First-principles data

compound	symmetry	case	theory	remark	result
intermetallic CoRu5Ni6Cu3	P31m, no. 157	-	DFT (PBEsol)	-	density of states within about 0.4 eV of the Fermi level 1.172 states/eV per atom; spin polarisation near the Fermi level -6.13 %; largest spin moment on one atom 0.682 μB; energy of mixing from Co2Ni2Cu and Ru2Ni2Cu in the P-3m1 structure 11.05 meV/atom
Zn6S4SeTe	Cm, no. 8	Va_{S}^0 (site 2 of 4), 36 atoms per supercell, pure elements as reference	DFT (r2SCAN)	-	formation energy 4.2 eV
Cu2ZnGeS2TeSe	P1, no. 1	-	DFT (r2SCAN)	-	volume 21 Å³/atom
In2GaP2Sb	I-4m2	(100) surface, 4.2 Å film	DFT (r2SCAN)	-	mean distance to the nearest neighbour 2.450 Å; distance between the film's outermost nuclei 5.463 Å; shortest distance between two atoms 2.278 Å
In2Ga5PAs6	R3m, no. 160	Va_{In}^0 (site 2 of 2), 42 atoms per supercell, pure elements as reference	DFT (LDA)	doubtful: it includes the strain energy of another functional's geometry	formation energy 2.6 eV
Ti3Pt	Pm-3n	In substituting for Ti, 1 in 24	OFR2	doubtful: it includes the strain energy of another functional's geometry	substitution energy 0.5 eV
Co2FeSi (cobalt iron silicide)	Pm-3m, no. 221	-	PBEsol+DMFT	-	largest lasting moment of a d shell in the paramagnet 2.583 μB; largest instantaneous moment of a d shell 2.789 μB
GdSnO (gadolinium tin oxide)	P4/nmm, no. 129	-	hybrid DFT (HSE06)	-	spin polarisation near the Fermi level 7.74 %; largest spin moment on one atom 6.933 μB
silicon carbide (SiC)	P3m1, no. 156	Cl_{C} (site 2 of 5), 1/20 substitution	DFT (PBEsol)	doubtful	net spin moment of the cell 0.074 μB; largest spin moment on one atom 0.001 μB
ScPtAgZn	F-43m	-	MACE-MPA-0 (machine-learned potential)	-	formation energy -0.6 eV/atom
Ca2Pt3AlSi4 (calcium platinum aluminum silicide)	C222, no. 21	Pd_{Pt} (4-fold site), 1/9 substitution	DFT (PBEsol)	-	lattice constant a 5.776 Å; lattice constant b 5.796 Å; lattice constant c 10.33 Å; mean distance from the doped site to its 4 nearest neighbours 2.552 Å; change in volume per atom 0.200 %
MgZn7O8	C2/m	neutral O vacancy (site 1 of 4), 48-atom cell, from the pure elements	DFT (r2SCAN)	-	formation energy 5.2 eV